[r2SCAN+rVV10] Ag3TeI (space group Cc): calculated band-gap energy = 0.92 eV
[optB88-vdW] Bi2HgTe4 (space group R-3m): volume per atom = 33.6 Å^3/atom
[r²SCAN] Ho9Ti6TaO28 (space group R-3m): formation energy per atom = -3.67 eV per atom
[r²SCAN] Ga5Ni2Sr (space group Immm, no. 71): mass per unit volume = 6.70 g cm⁻³, ΔE vs. competing phases = 29 meV/atom, cohesive energy per atom = 3.63 eV per atom, total DOS at the Fermi energy = 0.26 per eV per atom
[r²SCAN] Pd3Te2 (space group R32, no. 155): mass per unit volume = 8.86 g cm⁻³, ΔE vs. competing phases = -70 meV/atom, cohesive energy per atom = 3.77 eV per atom, total DOS at the Fermi energy = 0.34 per eV per atom; vs measured: Pd3Te2 (Rh3Te2 type, Cmcm): density = 9.87 g/cm³ (X-ray density, X-ray diffraction)
[r2SCAN, from the optical spectrum] LuIn3 (space group Pm-3m): free-carrier plasma energy = 6.69 eV
[r2SCAN, for the best-conducting or the mean polarisation] Ga2LiMg2 (space group P4/m, no. 83) (remark: above a zero of ε1 at 2.22 eV that is too damped to count): energy ħω_pl of the lowest plasma resonance (highest-conductivity or mean polarisation) = 12.98 eV
[r²SCAN] IrNaSn4 (space group I4/mcm, no. 140): fraction of incident solar radiation absorbed by a flat surface = 47 %, Q_LSP (−ε′/ε″) at 633 nm = 0.00, reflectance at 633 nm = 54 %, T_vis (daylight, 10 nm thick film) = 24 %, polarised reflectance contrast ΔR at 633 nm = 4 points, mean imaginary relative permittivity ε″ due to interband transitions in the 800–2500 nm range = 28.1